First-principles data

Sc6SiS5 in C2/m by r2SCAN meta-GGA -> plasma frequency 4.6 eV, ⟨v_F²⟩^(1/2) 0.58 ×10⁶ m/s, Fermi-level density of states g(E_F) summed over spin 0.45 per eV per atom, λ_e-ph 0.39, transport e-ph coupling strength (λ_tr) 0.48, phonon energy at 50% of the integrated transport EPC strength λ_tr 22 meV
copper magnesium tin selenide in I-42m, negative charge carriers (e⁻) by HSE06 + SOC -> max. power factor/τ (Seebeck magnitude ≥ 100 μV/K, T = 300 K) 1.4 ×10¹⁰ W/(m K² s), max. power factor/τ (Seebeck magnitude ≥ 100 μV/K, T = 600 K) 3.7 ×10¹⁰ W/(m K² s), max. power factor/τ (Seebeck magnitude ≥ 100 μV/K, T = 900 K) 13 ×10¹⁰ W/(m K² s)